formula, space group, functional, result
ScCo2, "P6_3/mmc, hexagonal", DFT (r2SCAN), free-carrier plasma frequency 3.48 eV; square root of the mean-square Fermi velocity 2.92 ×10⁵ m/s; λ × ρ0 13.8 ×10⁻¹⁶ Ω m²; minimum plasma frequency 3.29 eV; maximum Drude plasma frequency 3.84 eV; figure of merit ρλ along the optimal transport axis 12.0 ×10⁻¹⁶ Ω m²
C20H28N2O10, "P-1, triclinic", r2SCAN+rVV10, H–O nearest-neighbor distance 0.97 angstrom; H–N nearest-neighbor distance 1.01 angstrom; C–H nearest-neighbor distance 1.08 angstrom; C–O nearest-neighbor distance 1.22 angstrom; shortest C–C distance 1.38 angstrom
NaMgZnF6, "P4_2nm, tetragonal", DFT (r2SCAN), avg. Bader charge (Na) 0.90 e; avg. Bader charge (Mg) 1.80 e; avg. Bader charge (Zn) 1.72 e; avg. Bader charge (F) -0.74 e
Hf2PdSi2, "C2/m, monoclinic", DFT (r2SCAN), bulk modulus 172 GPa
InVBr4, "C2/m, monoclinic", r2SCAN+U+rVV10, m(In) -0.28 μ_B; m(V) 2.49 μ_B
Ca(BF4)2, R-3, r2SCAN+rVV10, Ca-site Vzz 0.29 ×10²¹ V/m²; electric field gradient asymmetry η at the calcium nucleus 0.00; magnitude of the Ca quadrupole coupling constant 0.290 MHz; highest Ca NQR frequency 0.062 MHz; B-site Vzz 0.22 ×10²¹ V/m²; electric field gradient asymmetry η at the boron nucleus 0.00
La2NiZnC, "P4/mmm, tetragonal", DFT (r2SCAN), reflectivity (450 nm) 52 %; reflectivity (550 nm) 60 %; reflectivity (633 nm) 56 %; reflectivity (650 nm) 55 %
La2ZnTi2O8, P-4m2, hybrid DFT (HSE06), theoretical bandgap energy 3.94 eV
Pt3AlSi5, "C2/c, monoclinic", DFT (r2SCAN), free-carrier plasma frequency 4.92 eV; square root of the mean-square Fermi velocity 10.1 ×10⁵ m/s; λ × ρ0 21.4 ×10⁻¹⁶ Ω m²; minimum plasma frequency 4.73 eV; maximum Drude plasma frequency 5.02 eV; figure of merit ρλ along the optimal transport axis 20.7 ×10⁻¹⁶ Ω m²
SrRhGe2Si, I4mm, DFT (r2SCAN), Sr-site Vzz 2.18 ×10²¹ V/m²; electric field gradient asymmetry η at the strontium nucleus 0.00; magnitude of the Sr quadrupole coupling constant 16.1 MHz; highest Sr NQR frequency 2.68 MHz; Rh-site Vzz -1.50 ×10²¹ V/m²; electric field gradient asymmetry η at the rhodium nucleus 0.00
FeIr3, "P6_3/mmc, hexagonal", DFT (r2SCAN), bulk modulus 306 GPa
CsTiBr4, "C2/c, monoclinic", r2SCAN+U+rVV10, Ti–Br nearest-neighbor distance 2.49 angstrom; Cs–Br nearest-neighbor distance 3.50 angstrom
PuRu2Si2, "I4/mmm, tetragonal", DFT (r2SCAN), mass per unit volume 9.89 g/cm^3
RbLuFeS3, "P2_1/m, monoclinic", hybrid DFT (HSE06), theoretical Eg (direct) 1.91 eV
Ca2Cu7Al3, "P2/m, monoclinic", DFT (r2SCAN), calcium 3d density of states at the Fermi energy per eV per calcium atom 0.47; copper 3d density of states at the Fermi energy per eV per copper atom 0.11; aluminum 3p density of states at the Fermi energy per eV per aluminum atom 0.65
ordered Mg0.5Zn0.5O, "Pna2_1, orthorhombic", DFT (r2SCAN), avg. Bader charge (Mg) 1.73 e; avg. Bader charge (Zn) 1.26 e; avg. Bader charge (O) -1.50 e